Calculations on MnAl2Se3S [P1] with GW (G0W0 from r²SCAN) yield a calculated electronic band gap of 4.10 eV.

Calculations on Sr2IrAl3 [P6_3/mmc] with DFT (r2SCAN) yield a calculated electronic band gap of 0.00 eV.

With hybrid DFT (HSE06), we obtain for ordered MnI1.5Br0.5 [P3m1] a calculated electronic band gap of 3.12 eV.

Calculations on SrMg2ZnIn4 [R-3m] with DFT (r2SCAN) yield a calculated electronic band gap of 0.00 eV.

Calculations on FrCuPuS3 [Cmcm] with hybrid DFT (HSE06) yield a calculated electronic band gap of 1.23 eV.

With DFT (r2SCAN), we obtain for Ti6BSe2 [P-62m] a calculated electronic band gap of 0.00 eV.

Calculations on C14H15N3 [Cc] with hybrid DFT (HSE06) yield a calculated electronic band gap of 4.37 eV.

With r²SCAN+rVV10, we obtain for TbTeI [Pmmn] (remark: 4f levels left out) a calculated electronic band gap of 1.64 eV.

With hybrid DFT (HSE06), we obtain for CuAs2O6 [P42/mnm] a calculated electronic band gap of 1.22 eV.

With r²SCAN+rVV10, we obtain for Ni2CrTe3 [P2_1/m] a calculated electronic band gap of 0.00 eV.

Calculations on YRh4Ag [F-43m] with hybrid DFT (HSE06) yield a calculated electronic band gap of 0.00 eV.

With hybrid DFT (HSE06), we obtain for BiSe2 [C2/m] a calculated electronic band gap of 0.79 eV.

With hybrid DFT (HSE06), we obtain for Ag2CrO4 [Pnma] a calculated electronic band gap of 2.48 eV. When it is measured, the band gap is 1.75 eV.

With hybrid DFT (HSE06), we obtain for YCo2RhSi2 [Imma] a calculated electronic band gap of 0.00 eV.

With DFT (r2SCAN), we obtain for ScWMn4 [F-43m] a calculated electronic band gap of 0.00 eV.

With hybrid DFT (HSE06), we obtain for Ba3LuCrS6 [R-3c] a calculated electronic band gap of 2.93 eV.

With DFT (r2SCAN), we obtain for Na8AmSi6O18 [R-3m] a calculated electronic band gap of 1.00 eV.

With DFT (r2SCAN), we obtain for Sr2CaRh4Sb3 [P-4m2] a calculated electronic band gap of 0.00 eV.

With hybrid DFT (HSE06), we obtain for CsLaCuCl5 [C2/c] a calculated electronic band gap of 3.89 eV.

With hybrid DFT (HSE06), we obtain for C4H10N4Si [P21] a calculated electronic band gap of 6.83 eV.

With hybrid DFT (HSE06), we obtain for AgGe2As3 [Cc] a calculated electronic band gap of 0.00 eV.

With hybrid DFT (HSE06), we obtain for Sr2TiRuO6 [P4/mmm] a calculated electronic band gap of 0.00 eV.

Calculations on Sc4Ru2ZnGa [R-3m] with DFT (r2SCAN) yield a calculated electronic band gap of 0.00 eV.

Calculations on Cs2KPa3S8 [Cm] with hybrid DFT (HSE06) yield a calculated electronic band gap of 0.78 eV.